Calculated properties

[GGA-PBE] Sr2SbNbO6 [P4/mmm, no. 123] (remark: without LO-TO splitting): highest zone-center phonon = 645 cm-1